DFT results

single boron atom on the (111) face of rhodium; DFT (PBEsol); shortest adatom–Rh bond length at the saddle point of the hop with the lowest activation energy: 1.89 Å; zTS − z_top(clean) for the lowest-barrier hop: 1.20 Å; net Bader charge at the saddle point of the lowest-energy hopping path: 0.44 e; magnitude of the adatom's Hirshfeld magnetic moment (spin only) at the easiest hop's transition state: 0.00 μ_B